Computed values

## Al1 In1 N2 (space group Cm), +3% uniaxial strain parallel to [100]
MACE-MPA-0+D3(BJ) (machine-learned potential) results
volume per atom: 12.9 Å3/atom

## AuSn2 (space group Fm-3m)
PBEsol+SOC results
remark: doubtful
average Fermi velocity: 8.750 10⁵ m/s